Task: estimate the r2SCAN+U result for ScCrTeO6 (P-31c).
Answer: heat of formation -2.33 eV per atom